Calculations on the band of the Hf-O stretch of O bonded to Hf and Mo (mixed with the antisymmetric Hf-O stretch of O bonded to three Hf and Mo; Mo-O stretch of O bonded to three Hf and Mo; one mode per cell) at the reacting site after the step O-H* + MoO2Cl2 → O-MoO2Cl* + HCl on (-111) facet of monoclinic HfO2 hydroxylated to 2.3 terminal and 2.3 bridging OH sites per nm² (computational cell 1.3 nm² in area) with rev-vdW-DF2 (remark: the product may have lower forms) yield an average bond length for the stretching mode of 2.214 Å.
Calculations on the band of the symmetric Mo-Cl stretch of Cl bonded to three Mo (mixed with the symmetric W-Cl stretch of Cl bonded to Mo and W; one mode per cell) at the reacting site before the step WCl4* → WCl3* + Cl* (earlier: WCl5 dissociates at its bond to Cl) on bare Mo(110) surface (computational cell 1.1 nm² in area) with r2SCAN+rVV10 yield an average bond length for the stretching mode of 2.493 Å, a Cartesian harmonic force constant k coupling the two atoms along their bond of 5.4 eV/Å² and an assigned motion's contribution to the vibrational band of 69 %.
Calculations on the band of the Mo-F stretch of F bonded to Mo (one mode per cell) at the reacting site after the step MoF6 → MoF5* + F* on bare Rh(111) surface (computational cell 1.0 nm² in area) with rev-vdW-DF2 (remark: the product may have lower forms) yield an average bond length for the stretching mode of 1.854 Å.
Calculations on the band of the antisymmetric C-H stretch of CH3 bonded to C (2 modes per cell) at the reacting site after the step (O)2Hf(NEtMe)2* + H2O → (O)2Hf(NEtMe)(OH)* + HNEtMe (earlier: Hf(NEtMe)4 binds at O-H and loses NEtMe as HNEtMe, then the grafted group loses NEtMe as HNEtMe to another O-H) on amorphous SiO2 slab bearing 4.1 OH per square nanometer of surface (computational cell 1.5 nm² in area) with r2SCAN+rVV10 (remark: one small patch, and a learned potential made the glass; the product may have lower forms) yield an average bond length for the stretching mode of 1.093 Å and a Cartesian harmonic force constant k coupling the two atoms along their bond of 30.0 eV/Å².
Calculations on the band of the O-H stretch of OH bonded to Ga (one mode per cell) at the reacting site before the step O-H* + TiCl4 → O-TiCl3* + HCl on amorphous InGaZnO4 slab bearing 6.9 OH per square nanometer of surface (computational cell 1.2 nm² in area) with rev-vdW-DF2 (remark: one small patch, and a learned potential made the glass) yield an average bond length for the stretching mode of 0.973 Å.
With rev-vdW-DF2, we obtain for the band of the C-H stretch of CH3 bonded to Ru and Si (the lower in wavenumber of 2 such; 2 modes per cell) at the reacting site after the step SiHMe3 → SiMe3* + H* on bare Ru(0001) surface (computational cell 1.0 nm² in area) (remark: the product may have lower forms) an average bond length for the stretching mode of 1.137 Å.
Calculations on the band of the Si-N stretch of NH2 bonded to Hf and Si (the lower in wavenumber of 2 such; 2 modes per cell) at the reacting site before the step N-HfCl2(NH2)* + NH3 → N-HfCl(NH2)2* + HCl (earlier: HfCl4 binds at N-H and loses Cl as HCl, then NH3 replaces the grafted group's Cl with NH2, releasing HCl) on β-Si3N4(0001) with 6.0 NH2 and 6.0 NH per nm² (1.5 nm² cell) with r2SCAN+rVV10 yield an average bond length for the stretching mode of 1.770 Å and a Cartesian harmonic force constant k coupling the two atoms along their bond of 15.0 eV/Å².
Calculations on the band of the S-H stretch of weakly hydrogen-bonded SH2 bonded to Zn (the higher in wavenumber of 2 such; one mode per cell) at the reacting site before the step S-H* + HfCl4 → S-HfCl3* + HCl on (110) face of zinc-blende ZnS covered with one H2S per outermost zinc atom, with one in three molecules dissociated into SH and H (computational cell 1.2 nm² in area) with DFT-PBEsol yield an average bond length for the stretching mode of 1.384 Å.
With DFT-PBEsol, we obtain for the band of the La-O stretch of O bonded to Hf and three La (mixed with the La-O stretch of OH bonded to three La; the lower in wavenumber of 2 such; one mode per cell) at the reacting site after the step O-H* + O-HfCl3* → (O)2HfCl2* + HCl (earlier: HfCl4 binds at O-H and loses Cl as HCl) on (0001)-oriented hexagonal La2O3 with a hydroxylated surface (OH coverage: 10.0 nm⁻²) (computational cell 1.2 nm² in area) (remark: one of several forms of this termination; the product may have lower forms) an average bond length for the stretching mode of 2.607 Å.
With DFT-PBEsol, we obtain for the band of the Hf-Cl stretch of Cl bonded to Hf (the higher in wavenumber of 2 such; one mode per cell) at the reacting site after the step S-H* + HfCl4 → S-HfCl3* + HCl on SH/H-terminated Ge(100)-(2×1) (one of each per dimer, all SH on the same side of the dimer row) (computational cell 1.3 nm² in area) (remark: the product may have lower forms) an average bond length for the stretching mode of 2.291 Å.
With rev-vdW-DF2, we obtain for the band of the C-C stretch of CH bonded to two C (mixed with the bend of CH bonded to two C; the 2nd highest in wavenumber of 4 such; one mode per cell) at the reacting site after the step Si-H* + SiPh(OMe)3 → Si-SiPh(OMe)2* + MeOH on Si(100)-(2×1):H with one H bonded to each Si of every dimer (computational cell 1.2 nm² in area) (remark: the product may have lower forms) an average bond length for the stretching mode of 1.399 Å.
With DFT-PBEsol, we obtain for the band of the O-H stretch of weakly hydrogen-bonded OH bonded to two Al (the 2nd highest in wavenumber of 3 such; 2 modes per cell) at the reacting site after the step Ru(dmbd)(CO)3 → Ru(dmbd)(CO)2* + CO (dmbd = 2,3-dimethylbutadiene) on hydroxylated α-Al2O3(0001), with 15.3 bridging OH per nm² (1.4 nm² cell) (remark: the product may have lower forms) an average bond length for the stretching mode of 0.974 Å.
With r2SCAN+rVV10, we obtain for the band of the S-C stretch of CH2 bonded to C and S (one mode per cell) at the reacting site after the step EtSH → SEt* + H* (EtSH dissociates at a bond to H) on bare Co(0001) surface (computational cell 0.8 nm² in area) (remark: the product may have lower forms) an average bond length for the stretching mode of 1.850 Å and a Cartesian harmonic force constant k coupling the two atoms along their bond of 7.3 eV/Å².